DFT results

Calculations on orthorhombic AlB4N3P2 (Fmm2, orthorhombic) with HSE06 yield a calculated band gap of 1.48 eV.

Calculations on tetragonal Li2Tl2SeTe (P4mm, tetragonal) (constrained to the K2Li2SeTe lattice) with HSE06 yield a calculated smallest direct gap of 1.564 eV.

Calculations on Na2GeSSe2 (Cmc21) with r²SCAN yield a mean electron effective mass of 0.44 electron masses.

Calculations on monoclinic gadolinium dicarbide (C2/c, monoclinic) with r²SCAN yield a calculated band gap of 0.00 eV.

Calculations on orthorhombic Cu2Rb2STe (Amm2, orthorhombic) (uniaxial strain ∥ [010]: +1.5%) with r²SCAN yield an energy relative to the unstrained cell of 0.367 meV/atom and a uniaxial stress, positive in tension of 0.281 GPa.

Calculations on monoclinic Sn4Cu2Au (C2/m, monoclinic) with r²SCAN yield a mean distance from the Au site to its 8 nearest neighbours of 2.836 Å.

Calculations on orthorhombic C6H2Br2N2O (P212121, orthorhombic) (at 2 gigapascals) with r2SCAN+D3(BJ) yield a hole mass (harmonic mean over directions) of 6.008 m_e.

Calculations on Ba2CaTaO6 (C2/m) (-0.5% biaxial strain in the (001) plane) with r²SCAN yield a lattice constant a of 10.36 Å, a lattice constant b of 5.974 Å, a lattice constant c of 6.060 Å, a density of 6.399 g/cm³, a mean distance to the nearest neighbour of 2.169 Å and a shortest distance from Ta to its first shell of neighbours of 1.988 Å.

Calculations on L12 Pt3Zr (Pm-3m, cubic) with SevenNet-l3i5 (machine-learned potential) yield a longitudinal speed of sound in a polycrystal of 4.286 km/s, a transverse speed of sound in a polycrystal of 1.982 km/s and an elastic Debye temperature of 260.1 K.

Calculations on monoclinic Cd3MgSe4 (P21/m, monoclinic) (constrained to the MgCd3S4 lattice) with PBEsol yield a calculated band gap of 0.00 eV.

With r²SCAN, we obtain for trigonal HgCd3SeTe3 (P3m1, trigonal) a volume of 33.5 Å³ per atom.

With PET-OMat-S (machine-learned potential), we obtain for tetragonal Pd2PtMn (P4/mmm, tetragonal) a formation energy of -0.30 eV per atom.

Calculations on tetragonal InAu2Gd2 (P4/mbm, tetragonal) with r²SCAN yield a transverse speed of sound in a polycrystal of 1.786 km/s and an elastic Debye temperature of 206.2 K.

With r²SCAN, we obtain for orthorhombic Ni4PtFe (Cmmm, orthorhombic) (+4.5% isotropic strain within the (100) plane) a volume of 12.1 Å³ per atom.

With r²SCAN, we obtain for monoclinic Ni3CoTi4 (Cm, monoclinic) a volume of 13.3 Å³ per atom.

Calculations on orthorhombic CrZrSb (Pnma, orthorhombic) with HSE06 yield a volume of 20.1 Å³ per atom.